monoclinic CuGd₂Zn₂ [No. 12] | PBEsol | mean distance from the Gd site to its first shell of neighbours: 3.267 Å